MgB₂O₄ [I4/m, #87] | DFT-PBEsol | calculated smallest direct gap: 5.171 eV